Simulation summary

PBEsol on HSE06 geometries predicts that Ca on Hf's site next to Nb on Hf's site in monoclinic HfO2 [P21/c] (charge 0, spin 1/2, about C1 symmetry, nucleus: Hf with 7 O at 2.04 to 2.25 Å, 3.79 Å from the atom with the most spin) (remark: this charge is never the stable one; the isotropic part lacks core polarization) has an isotropic ¹⁷⁷Hf hyperfine coupling a of -4.27 MHz and an axial ¹⁷⁷Hf hyperfine coupling b (A∥ = a + 2b) of 0.01 MHz.